Q: What does DFT-r2SCAN give for CaGe (Cmcm)?
A: The rms displacement along one axis at 298 K (Ca) is 0.095 Å and the rms displacement along one axis at 298 K (Ge) is 0.092 Å.

Q: What does DFT-r2SCAN give for Cu3VTe3Se (R3m)?
A: The rms displacement at 298 K (Cu, c) is 0.121 Å, the rms displacement at 298 K (Cu, perpendicular to c) is 0.118 Å, the rms displacement at 298 K (V, c) is 0.092 Å, the rms displacement at 298 K (V, perpendicular to c) is 0.088 Å, the rms displacement at 298 K (Te, c) is 0.108 Å and the rms displacement at 298 K (Te, perpendicular to c) is 0.102 Å.

Q: What does DFT-r2SCAN give for AgZn3F8 (Cm) (remark: has imaginary modes)?
A: The most imaginary phonon frequency is -32 cm-1, the highest phonon frequency is 552 cm-1 and the highest longitudinal phonon frequency at gamma is 542 cm-1.

Q: What does DFT-r2SCAN give for CaAu (Cmcm)?
A: The resistivity rise at 300 K is 0.35 % per K, the resistivity at 77 K is 3.1 μΩ cm, the resistivity of 8nm wire along best of three axes at 300 K is 18 μΩ cm, the current weighted mean free path at 300 K is 11 nm, the Drude lifetime at 300 K is 14 fs and the electronic thermal conductivity by Wiedemann Franz at 300 K is 49 W/(m K).

Q: What does r²SCAN with spin–orbit coupling give for n-type conduction in Ga2SeS2 (Imm2)?
A: The highest power factor over relaxation time (with a coefficient of at least 100 microvolt per K, 300 K) is 2.0 ×10¹⁰ W/(m K² s) and the highest power factor over relaxation time (with a coefficient of at least 100 microvolt per K, 600 K) is 18 ×10¹⁰ W/(m K² s).

Task: estimate the r²SCAN+rVV10 result for CaMn2Bi2 (P-3m1).
Answer: vibrational free energy (50 K) 21 meV/atom, vibrational free energy (100 K) 14 meV/atom, vibrational free energy (200 K) -13 meV/atom, vibrational free energy (298 K) -52 meV/atom, vibrational free energy (600 K) -215 meV/atom and vibrational free energy (1000 K) -491 meV/atom

Q: What does DFT-r2SCAN give for LaHO (P4/nmm) (at 600 K)?
A: The lattice thermal conductivity is 5.4 W/(m K), the isotopically pure lattice thermal conductivity is 5.4 W/(m K), the lattice thermal conductivity in 100 nm grains is 3.5 W/(m K), the lattice thermal diffusivity is 2.3 mm²/s, the isochoric heat capacity is 2.35 MJ/(m³ K) and the heat capacity weighted anharmonic linewidth percent of frequency is 5.1.

Q: What does r²SCAN+rVV10 give for WMo3S8 (P-6m2) (at 600 K)?
A: The lattice thermal conductivity is 42 W/(m K), the isotopically pure lattice thermal conductivity is 47 W/(m K), the lattice thermal conductivity in 100 nm grains is 20 W/(m K), the lattice thermal diffusivity is 19 mm²/s, the isochoric heat capacity is 2.19 MJ/(m³ K) and the heat capacity weighted anharmonic linewidth percent of frequency is 0.40.